Computed values

| Compound | Functional | Equilibrium charge state at midgap [e] | Largest stable q (signed) [e] | Stable charge state, min. [e] |
|---|---|---|---|---|
| Zr-for-B substitution in a suspended h-BN monolayer | HSE06 | 0.00 | 1 | -1 |